r2SCAN molecular dynamics gives one impact of a neutral 25 eV Ar atom on α-quartz SiO$_2$(0001) hydroxylated with 9.7 geminal silanols per nm² (incident along the normal, on a line that passes 1.53 Å from O at the top and 1.77 Å from H 0.1 Å below the top, slab at 0 K) (remark: not checked against measurements; the total energy wasn't well conserved; one trajectory, not a mean) an exit energy of the reflected Ar of 2.46 eV and a percentage of initial kinetic energy retained by the reflected argon of 9.9 %.
r2SCAN molecular dynamics gives one impact of a neutral 50 eV Ar atom on pristine MgO(100) (incident along the normal, aimed at a point 0.1 Å from the highest Mg atom, on a line that passes 0.10 Å from Mg at the top and 0.09 Å from O 2.1 Å below the top, slab at 0 K) (remark: not checked against measurements; one trajectory, not a mean) an exit energy of the reflected Ar of 3.07 eV, a percentage of initial kinetic energy retained by the reflected argon of 6.1 %, a θ$_f$ (scattered Ar, from normal) of 4 ° and an angle between the incident and final velocities of the scattered Ar of 176 °.
r2SCAN molecular dynamics predicts that one impact of a neutral 50 eV Ar atom on clean (110)-oriented molybdenum surface (incident along the normal, on a line that passes 1.56 Å from Mo at the top and 1.68 Å from Mo at the top, slab at 0 K) (remark: one trajectory, not a mean) has an exit energy of the reflected Ar of 6.58 eV, a percentage of initial kinetic energy retained by the reflected argon of 13.2 %, a θ$_f$ (scattered Ar, from normal) of 5 ° and an angle between the incident and final velocities of the scattered Ar of 175 °.